Computed values

At the HSE06 level, Al2InGaS6 (P-6m2) (on the lattice of Sc2InGaS6) shows a calculated band gap of 0.89 eV.